Compound  System  Functional  Remark  d_min(Ru-N) at the Ru solute [Å]  d_min(Ru-Mo) at the Ru solute [Å]  d_min(Ru-Al) at the Ru solute [Å]  net atomic charge of the Ru solute (Bader) [e]  Hirshfeld magnetic moment of the Ru solute [μ_B]  Voronoi atomic volume of segregated Ru [Å³]
ruthenium segregated at the Mo(110)∥N-terminated wz-AlN(000-1) coincidence interface  ground-state solute site, one solute per 0.84 nm² of interface, lattice-matched at 6:5 surface cells with a 19.5° twist, AlN strained by 1.4% and -0.6%  r2SCAN meta-GGA  an idealized interface, with no sites tried inside the AlN  2.23  2.55  3.01  -0.53  0.00  15.3